First-principles data

At the CCSD(T)//ωB97X-D3(BJ) level, the gas-phase ion-pair formation e⁻ + Fe(CO)3(OH2) → Fe(CO)3⁻ + H2O⁺ + e⁻ (remark: not checked against measurements; some of this molecule's thresholds have a large triples correction; spin-contaminated; a ground state's spin is unsure) shows a thermodynamic threshold energy at 0 K of 11.69 eV. At the CCSD(T)//ωB97X-D3(BJ) level, the gas-phase dissociative electron attachment e⁻ + SbH2(NEt2) → SbH(NEt2) + H⁻ (remark: not checked against measurements) shows a thermodynamic threshold energy at 0 K of 1.90 eV. According to B2GP-PLYP-D3(BJ)//ωB97X-D3(BJ), the gas-phase dissociative ionization e⁻ + NbCl4(NEtMe) → NbCl3(NEtMe)⁺ + Cl + 2 e⁻ (remark: not checked against measurements) has a thermodynamic threshold energy at 0 K of 9.93 eV. At the PBE0-D3(BJ)//ωB97X-D3(BJ) level, the gas-phase dissociative electron attachment e⁻ + WO2(NEt2)2 → WO(NEt2)2 + O⁻ (remark: not checked against measurements) shows a thermodynamic threshold energy at 0 K of 5.81 eV.